* CoFe₂O₄ (R3m): r2SCAN+U mass per unit volume 5.21 g cm⁻³, decomposition energy ΔEd (compound minus competing phases) 15 meV per atom; vs experiment: CoFe2O4 (Fd-3m): density = 5300 kg/m³ (literature input to plate model)
* GdAu (Immm): r2SCAN mass per unit volume 12.06 g cm⁻³, density of states at the Fermi level 0.618 per eV per atom